SiO⁺ + Cl + 2e⁻ channel in electron ionization of gaseous SiOCl | PBE0-D3(BJ)//ωB97X-D3(BJ) (remark: not checked against measurements) | thermodynamic threshold energy at 0 K 13.48 eV
ion-pair process e⁻ + CF₂CFCF₂ → [C₂F₃]⁻ + [CF₂]⁺ + e⁻ (gas phase), parent molecule: pentafluoroallyl radical | ωB97M-V//ωB97X-D3(BJ) (remark: not checked against measurements) | thermodynamic threshold energy at 0 K 12.24 eV
the gas-phase dissociative ionization e⁻ + Al(NCO)3 → Al(NCO)2 + NCO⁺ + 2 e⁻ | B2GP-PLYP-D3(BJ)//ωB97X-D3(BJ) (remark: not checked against measurements) | thermodynamic threshold energy at 0 K 17.12 eV
the gas-phase dissociative electron attachment e⁻ + TaO(OH)3 → Ta(OH)3⁻ + O | r2SCAN-D4//ωB97X-D3(BJ) (remark: not checked against measurements) | thermodynamic threshold energy at 0 K 8.30 eV
gas-phase ion-pair formation e⁻ + InMe2(GeH3) → InMe(GeH3)⁺ + CH3⁻ + e⁻ | CCSD(T)//ωB97X-D3(BJ) (remark: not checked against measurements) | thermodynamic threshold energy at 0 K 8.56 eV
gas-phase dissociative ionization e⁻ + ScCp3 → ScCp2 + Cp⁺ + 2 e⁻ | r2SCAN-D4//ωB97X-D3(BJ) (remark: not checked against measurements) | thermodynamic threshold energy at 0 K 11.13 eV
the gas-phase ion-pair formation e⁻ + PdOCl → PdCl⁺ + O⁻ + e⁻ | PBE0-D3(BJ)//ωB97X-D3(BJ) (remark: not checked against measurements) | thermodynamic threshold energy at 0 K 10.85 eV
electron-induced loss of a singly charged oxygen cation from gas-phase MoO₂Br leaving neutral MoOBr and 2 free electrons | B2GP-PLYP-D3(BJ)//ωB97X-D3(BJ) (remark: not checked against measurements) | thermodynamic threshold energy at 0 K 20.15 eV
electron-impact fragmentation of Hf(NH₂)₃ gas into the positive ion Hf(NH₂)₂⁺ and the negative ion NH₂⁻ | CCSD(T)//ωB97X-D3(BJ) (remark: not checked against measurements) | thermodynamic threshold energy at 0 K 9.94 eV
gas-phase dissociative ionization e⁻ + SiH2(NEtMe) → SiH2 + NEtMe⁺ (rearranged) + 2 e⁻ | r2SCAN-D4//ωB97X-D3(BJ) (remark: not checked against measurements) | thermodynamic threshold energy at 0 K 8.43 eV
the gas-phase dissociative ionization e⁻ + HfCl2(NEt2) → HfCl2 + NEt2⁺ (rearranged) + 2 e⁻ | PBE0-D3(BJ)//ωB97X-D3(BJ) (remark: not checked against measurements) | thermodynamic threshold energy at 0 K 9.25 eV
gas-phase ion-pair formation e⁻ + Ir(C5Me5)(C2H4) → Ir(C5Me5)⁻ + C2H4⁺ + e⁻ | PBE0-D3(BJ)//ωB97X-D3(BJ) (remark: not checked against measurements) | thermodynamic threshold energy at 0 K 12.44 eV
electron-impact dissociative attachment of NiF(OH) gas forming Ni(OH) and F⁻ | ωB97M-V//ωB97X-D3(BJ) (remark: not checked against measurements) | thermodynamic threshold energy at 0 K 1.75 eV
the gas-phase dissociative ionization e⁻ + Re(O)H → ReO⁺ + H + 2 e⁻ | ωB97M-V//ωB97X-D3(BJ) (remark: not checked against measurements; a ground state's spin is unsure) | thermodynamic threshold energy at 0 K 11.87 eV
the gas-phase dissociative electron attachment e⁻ + RhH2Cl → RhHCl⁻ + H | PBE0-D3(BJ)//ωB97X-D3(BJ) (remark: not checked against measurements; a species has a lower, rearranged form) | thermodynamic threshold energy at 0 K 0.43 eV
gas-phase dissociative ionization e⁻ + In(allyl)Me → InMe⁺ + allyl + 2 e⁻ | B2GP-PLYP-D3(BJ)//ωB97X-D3(BJ) (remark: not checked against measurements) | thermodynamic threshold energy at 0 K 7.84 eV